N-decorated O vacancy near the interface of amorphous SiO2 on amorphous InGaZnO4, 3.3 Å into the amorphous InGaZnO4 from interface 1 / HISS (remark: one site in one model; a metastable level in HSE06; includes a wider rearrangement of the stack; its depth differs with its charge; the same calculation in HSE06 missed its lab check) / defect level (+2/+1) above EV of a-InGaZnO4 1.63 eV
an O vacancy with added H and F near the interface of amorphous Al2O3 on amorphous InGaZnO4, 0.7 Å into the amorphous InGaZnO4 from interface 2 / TASK (remark: one site in one model; one charge is only metastable; the glass itself may hold the carrier; an unsure charge correction; the same calculation in HSE06 missed its lab check) / defect level (+2/0) above EV of a-InGaZnO4 2.67 eV